Simulation summary

DFT-r2SCAN gives tetragonal Cu4TiS4 in I-42m, no. 121 a stiffness coefficient c11 of 137 GPa, a stiffness coefficient c12 of 56.2 GPa, a stiffness coefficient c13 of 63.2 GPa, a stiffness coefficient c33 of 117 GPa, a stiffness coefficient c44 of 40.4 GPa and a stiffness coefficient c66 of 52.1 GPa.
DFT-r2SCAN gives trigonal Fe2Si in P-3m1, no. 164 a mean phonon frequency ⟨ω⟩ for Fe atoms of 257 1/cm and a mean phonon frequency ⟨ω⟩ for Si atoms of 326 1/cm.